Q: What does PBE give for a slab model of the (101) surface of Ni2TlS2 (about 7 Å thick, with O for the outermost S) (remark: doubtful)?
A: The workfunction is 4.15 eV.

Task: estimate the PBE0@PBE result for InGaAlAs3 (010) in Imm2 (4.1 Å film).
Answer: valence band maximum below the vacuum level 5.99 eV

Q: What does PBE give for CoAsP in P21?
A: The cell volume per atom is 14.5 Å^3/atom.

Task: estimate the SevenNet-0 (machine-learned potential) result for Li4Ag4S3O in Imm2.
Answer: E_f -0.73 eV per atom

Task: estimate the HSE06@PBE result for a freestanding sheet of HfSn3Se8 in P-3m1 (1 layer).
Answer: calculated minimum direct band gap 0.903 eV

Task: estimate the HSE06@PBE result for ordered Ge0.75Si0.25 in R-3m (under +1% of biaxial strain in the (0001) plane ({111} on the underlying cubic axes)).
Answer: calculated widest band gap in the vicinity of the Fermi level 0.528 eV and calculated occupied-unoccupied gap 0.528 eV

Task: estimate the r²SCAN result for a substitutional Ti impurity at the Fe site (site 1 of 2) in BiFe2AlO6 in R3 (1 in 8) (remark: doubtful: the moment doesn't fit the electron count, so bands are partly filled on this k-mesh).
Answer: calculated widest band gap in the vicinity of the Fermi level 1.376 eV and calculated occupied-unoccupied gap 0.000 eV

In the lab, Ag (Fm-3m) shows a work function of 4.7 eV (clean surface).
Task: estimate the PBEsol result for the (0001) surface of Ag (silver) in R-3m (4.9 Å film) (remark: doubtful: the k-mesh, or the interpolation on it, may be too coarse).
Answer: workfunction 4.59 eV

Q: What does PBEsol give for B4N3P in Cm (remark: doubtful: it includes the strain energy of another functional's geometry)?
A: The E_f is -0.71 eV per atom.

Q: What does HSE06 give for BiInSe2Te in R3m?
A: The calculated band gap is 0.74 eV.

Task: estimate the PBE+D3(BJ) result for Bi3SbSTe5 in P1.
Answer: a-axis length 4.302 Å, b-axis lattice constant 7.440 Å and unit cell dimension c 10.25 Å

Q: What does PET-OMAD-S (machine-learned potential) give for Zn3CdS3Se in Cm?
A: The compression modulus is 67 GPa.